Compound & System & Functional & Remark & Isotropic ²⁹Si hyperfine coupling a [MHz] & Axial ²⁹Si hyperfine coupling b (A∥ = a + 2b) [MHz] \\
\hline
c-silicon & Te-Zn pair (Te$_{\mathrm{Si}}$–Zn$_{\mathrm{Si}}$), charge +1, spin 1/2, about Cs symmetry, nucleus: Si with 1 Zn at 2.32 Å and 3 Si at 2.34 Å, 4.04 Å from the atom with the most spin & PBEsol on HSE06 geometries & probably depends on the cell's size; rough, as it's sensitive to the k-mesh; the isotropic part lacks core polarization & 4.50 & -1.27 \\